Crystal	Symmetry	Case	Functional	Electron affinity (EA) [eV]
In3Ga3Sb2As4	Cm	(010) surface, 19.2 Å film	PBEsol0	3.83
vacancy-ordered double perovskite Rb2PdCl6	-	(111) face, film thickness 5.7 Å	PBEsol	5.15
GeSe2	I-42d, No. 122	(110) face, film thickness 15.0 Å	LAK	4.59
TiCoBi	F-43m, No. 216	(110) face, film thickness 8.4 Å	LAK	3.85
ordered Mg0.5Cd0.25Zn0.25O	Cm, No. 8	(010) face, film thickness 6.7 Å	PBE	3.97
ordered Ga0.5Al0.5N	P3m1, No. 156	(11-20) face, film thickness 4.8 Å	PBE	3.92
ordered Sc0.5In0.5N	-	slab model of the (110) surface, thickness ≈ 9 Å, indexed as {100} in the underlying cubic cell	r2SCAN	3.43
zinc-blende BeS	F-43m	(110) surface, 15.5 Å film	PBEsol	3.79